DFT results

Ge3 Mn2 O18 Sr6 Ti1 (P3m1, No. 156) / DFT (r2SCAN) / magnetic moment: 0.0 μB per atom
Ba2 Ni1 Sn3 (P-62m, No. 189) / DFT (r2SCAN) / magnetic moment: 0.0 μB per atom
Ba3 K1 O10 Sn2 Ta1 (I4mm, No. 107) / DFT (r2SCAN) / magnetic moment: 0.0 μB per atom
As4 Mo2 Nb1 W2 (P4/m, No. 83) / r2SCAN+rVV10 / magnetic moment: 0.0 μB per atom
Mg2GeO4 (P4122) / hybrid DFT (HSE06) / magnetic moment: 0.0 μB per atom
As3 Hf3 K2 P4 Pd9 (Pm, No. 6) / r2SCAN+rVV10 / magnetic moment: 0.0 μB per atom
CuMn2GaO6 (C2/c) / r2SCAN+U / magnetic moment: 0.0 μB per atom
Al2 Mg1 P4 Si1 (Pmn21, No. 31) / r2SCAN+rVV10 / magnetic moment: 0.0 μB per atom
Al2 P4 Zn3 (P-42c, No. 112) / DFT (r2SCAN) / magnetic moment: 0.0 μB per atom
Cu1 O26 Sc1 Ti12 (C2/m, No. 12) / r2SCAN+U / magnetic moment: 0.0 μB per atom
K3 Mo1 O5 (P3m1, No. 156) / r2SCAN+U / magnetic moment: 0.0 μB per atom
C2 Mg1 N3 Ti4 (P3m1, No. 156) / DFT (r2SCAN) / magnetic moment: 0.0 μB per atom
ordered In0.5Al0.5O (Pna21, No. 33) / hybrid DFT (HSE06) / magnetic moment: 0.0 μB per atom
As1 Rh2 Si1 (Pmn21, No. 31) / DFT (r2SCAN) / magnetic moment: 0.0 μB per atom
As3 Zr1 (Pnma, No. 62) / r2SCAN+D4 / magnetic moment: 0.0 μB per atom
lithium perrhenate (Cmcm, No. 63) / DFT (r2SCAN) / magnetic moment: 0.0 μB per atom